We ran r2SCAN0 on In4As3Bi [P-43m, No. 215] (remark: doubtful: the cell isn't fully relaxed) and found that its calculated Eg is 0.55 eV.
When ScNi5 [F-43m] (-0.8% biaxial strain in the (111) plane) is calculated with HSE06, the calculated Eg is 0.00 eV.
When YHSe2 [P2_1/m, No. 11] is calculated with DD-PBE0, the calculated Eg is 2.98 eV.
We ran HSE06 on ScAl2CNO [R-3m, No. 166] (+1.5% uniaxial strain parallel to [11-20]) and found that its calculated Eg is 1.03 eV.
When Li2GaBTe4 [I-4] is calculated with PBEsol0, the calculated Eg is 2.89 eV.
When the bismuth scandium telluride BiSc3Te6 [R3m, No. 160] is calculated with SCAN0, the calculated Eg is 1.53 eV.
We ran rVV10 on Hf2TaWS4Se4 [C2/m] and found that its calculated Eg is 0.00 eV.
When Ga2At3 [I4_1/amd, No. 141] (under biaxial strain of +1.5% in the (110) plane) is calculated with PBEsol, the calculated Eg is 0.00 eV.
Measurements on BeTe (F-43m) find a band gap of 2.8 eV (indirect). We ran HSE12 on the beryllium telluride BeTe [R-3m, No. 166] and found that its calculated Eg is 2.77 eV.
When CuGePS [R3m, No. 160] (applied [1-100]–[11-20] shear of +3.38%) is calculated with HSE06 (remark: doubtful), the calculated Eg is 0.43 eV.
When the manganese tin tantalum sulfide MnSnTaS6 [P3m1, No. 156] is calculated with HSE06, the calculated Eg is 0.00 eV.
When the aluminum tungsten oxide Al2WO6 [P-31m, No. 162] (under biaxial strain of -2.4% in the (0001) plane) is calculated with HSE06, the calculated Eg is 4.06 eV.
We ran HSE06 on Hg8Se5Te3 [P3m1] and found that its calculated Eg is 0.00 eV.
When the potassium lithium arsenide KLi2As [R-3m, No. 166] (constrained to the KLi2P lattice) is calculated with r2SCAN0, the calculated Eg is 1.93 eV.
When the copper vanadium telluride CuV2Te4 [C2/m, No. 12] is calculated with HSE12, the calculated Eg is 0.00 eV.
When Si6SnC2Ge3 [Fmm2] is calculated with optB86b-vdW, the calculated Eg is 0.15 eV.
We ran PBEsol on ordered Rb0.5K2.5P [P3m1, No. 156] and found that its calculated Eg is 0.19 eV.
When Lu2CuAu intermetallic [Fm-3m, No. 225] (constrained to the Y2CuAu lattice) is calculated with r2SCAN+SOC, the calculated Eg is 0.00 eV.
We ran HISS+SOC on BeCuAgGeS4 [I-4, No. 82] (constrained to the BeCuAgGeSe4 lattice) and found that its calculated Eg is 1.69 eV.
When InBiO4 [Cmcm] is calculated with r2SCANh, the calculated Eg is 1.31 eV.
We ran LDA on AlB2P2Sb [P3m1] and found that its calculated Eg is 0.32 eV.
We ran TM on PdAl2 intermetallic [Fm-3m, No. 225] (applied [110]–[001] shear of +4.5%) and found that its calculated Eg is 0.00 eV.
We ran HISS on GaBAsSb [Cc, No. 9] and found that its calculated Eg is 1.06 eV.
When Rb2TaSI5 [I4mm, No. 107] (constrained to the Rb2TaSBr5 lattice) is calculated with RS-DDH, the calculated Eg is 1.68 eV.
When CuSbTe [Pnma] is calculated with r2SCAN+SOC, the calculated Eg is 0.00 eV.
We ran HSE06 on VNi5 [P-1] and found that its calculated Eg is 0.00 eV.
We ran r2SCAN+D3(BJ) on the barium lanthanum iodide BaLaI5 [C2/c, No. 15] and found that its calculated Eg is 2.60 eV.
We ran LDA on KRb3AuICl2 [Pm, No. 6] and found that its calculated Eg is 3.07 eV.
When NiPt3Cu8 intermetallic [P-3m1, No. 164] is calculated with PBEsol, the calculated Eg is 0.00 eV.
We ran HSEsol on YCuAl intermetallic [C2/m, No. 12] and found that its calculated Eg is 0.00 eV.
We ran HSE06 on M-fergusonite LuNbO4 and found that its calculated Eg is 5.23 eV.
When ordered Mg0.875Zn0.125 [Fm-3m, No. 225] is calculated with PBEsol+D3, the calculated Eg is 0.00 eV.